[DFT-r2SCAN] NiPd2Ag (P4/mmm): maximum magnetic moment on an individual atom = 1.08 μB, net magnetization = 0.27 T, magnitude of the spin polarization at the Fermi level = 40 %
[DFT-r2SCAN] Nb2SiO5 (Fdd2, orthorhombic): maximum magnetic moment on an individual atom = 0.68 μB, net magnetization = 0.00 T, min(E_non-FM) − E_FM = -32 meV per magnetic atom
[DFT-PBEsol] Heusler AlTiFe2: maximum magnetic moment on an individual atom = 0.57 μB, net magnetization = 0.22 T, magnitude of the spin polarization at the Fermi level = 83 %, min(E_non-FM) − E_FM = 19 meV per magnetic atom; vs expt.: AlTiFe2 (phase not stated): saturation moment per atom 0.0275 μB (4.2 K)
[r2SCAN+U] MoCu2O5 (I41/a, tetragonal): maximum magnetic moment on an individual atom = 0.66 μB, net magnetization = 0.00 T, min(E_non-FM) − E_FM = -9 meV per magnetic atom